First-principles data

At the r2SCAN level, CaNi2Al3 (No. 191) shows a magnitude of the Ni quadrupole coupling constant of 8.55 MHz, a position of the highest-frequency peak in the nickel NQR spectrum of 4.28 MHz, a V_zz(Al) of 2.47 ×10²¹ V/m², an asymmetry parameter of the electric field gradient at Al of 0.83, a magnitude of the Al quadrupole coupling constant of 8.74 MHz and a position of the highest-frequency peak in the aluminum NQR spectrum of 2.38 MHz.
According to r²SCAN+rVV10, KLaSiTe4 (No. 4) has a magnitude of the La quadrupole coupling constant of 27.9 MHz, a position of the highest-frequency peak in the lanthanum NQR spectrum of 5.93 MHz, a V_zz(Si) of -0.52 ×10²¹ V/m² and an asymmetry parameter of the electric field gradient at Si of 0.77.
According to r2SCAN, LaRhGa4Ge2 (No. 123) has a magnitude of the Ge quadrupole coupling constant of 3.57 MHz and a position of the highest-frequency peak in the germanium NQR spectrum of 0.594 MHz.
At the r2SCAN level, Ba2Zn3GaAl4 (No. 115) shows a magnitude of the Ga quadrupole coupling constant of 25.3 MHz and a position of the highest-frequency peak in the gallium NQR spectrum of 12.6 MHz.
At the r²SCAN+U level, Rb3Cu2InF9 (No. 12) shows a magnitude of the In quadrupole coupling constant of 52.3 MHz and a position of the highest-frequency peak in the indium NQR spectrum of 8.69 MHz.
According to r2SCAN, Fr4KLiGa2F12 (No. 166) has a magnitude of the Li quadrupole coupling constant of 0.069 MHz, a position of the highest-frequency peak in the lithium NQR spectrum of 0.034 MHz, a V_zz(Ga) of -0.60 ×10²¹ V/m², an asymmetry parameter of the electric field gradient at Ga of 0.00, a magnitude of the Ga quadrupole coupling constant of 2.48 MHz and a position of the highest-frequency peak in the gallium NQR spectrum of 1.24 MHz.
According to r2SCAN, NbPd2Cu2 (No. 12) has a magnitude of the Pd quadrupole coupling constant of 89.0 MHz, a position of the highest-frequency peak in the palladium NQR spectrum of 26.5 MHz, a V_zz(Cu) of -2.28 ×10²¹ V/m², an asymmetry parameter of the electric field gradient at Cu of 0.78, a magnitude of the Cu quadrupole coupling constant of 12.1 MHz and a position of the highest-frequency peak in the copper NQR spectrum of 6.66 MHz.
At the r²SCAN+rVV10 level, K2LiU2S6 (No. 12) shows a magnitude of the Li quadrupole coupling constant of 0.044 MHz and a position of the highest-frequency peak in the lithium NQR spectrum of 0.024 MHz.
At the r2SCAN level, ScMn4Ga8 (No. 139) shows a magnitude of the Mn quadrupole coupling constant of 39.6 MHz and a position of the highest-frequency peak in the manganese NQR spectrum of 11.9 MHz.
According to r2SCAN, tsumgallite (gallium oxyhydroxide) has a magnitude of the H quadrupole coupling constant of 0.194 MHz and a position of the highest-frequency peak in the hydrogen NQR spectrum of 0.146 MHz.
According to r2SCAN, CaSbF6 (R-3) has a magnitude of the Sb quadrupole coupling constant of 9.12 MHz, a position of the highest-frequency peak in the antimony NQR spectrum of 2.74 MHz, a V_zz(F) of 11.7 ×10²¹ V/m² and an asymmetry parameter of the electric field gradient at F of 0.07.
According to r²SCAN+rVV10, Ba2SrPd4Bi3 (No. 115) has a magnitude of the Sr quadrupole coupling constant of 69.0 MHz and a position of the highest-frequency peak in the strontium NQR spectrum of 11.5 MHz.
According to r2SCAN, V6Zn (No. 148) has a magnitude of the Zn quadrupole coupling constant of 9.42 MHz and a position of the highest-frequency peak in the zinc NQR spectrum of 2.83 MHz.
According to r²SCAN+rVV10, MnAlTe4 (No. 10) has a magnitude of the Al quadrupole coupling constant of 0.615 MHz and a position of the highest-frequency peak in the aluminum NQR spectrum of 0.183 MHz.
According to r²SCAN+U, Na2CoV2O4F6·2H2O (No. 14) has a magnitude of the Co quadrupole coupling constant of 89.3 MHz, a position of the highest-frequency peak in the cobalt NQR spectrum of 17.5 MHz, a V_zz(V) of -6.43 ×10²¹ V/m², an asymmetry parameter of the electric field gradient at V of 0.48, a magnitude of the V quadrupole coupling constant of 8.08 MHz and a position of the highest-frequency peak in the vanadium NQR spectrum of 1.69 MHz.
According to r2SCAN, Nb2Ni3Ga (No. 194) has a magnitude of the Ni quadrupole coupling constant of 4.05 MHz, a position of the highest-frequency peak in the nickel NQR spectrum of 2.15 MHz, a V_zz(Ga) of -1.67 ×10²¹ V/m², an asymmetry parameter of the electric field gradient at Ga of 0.00, a magnitude of the Ga quadrupole coupling constant of 6.92 MHz and a position of the highest-frequency peak in the gallium NQR spectrum of 3.46 MHz.